First-principles data

Compound	Space group	Functional	Volume [Å³/atom]
ordered LiZrNiGa0.5Al0.5	P-4m2	r²SCAN	14.2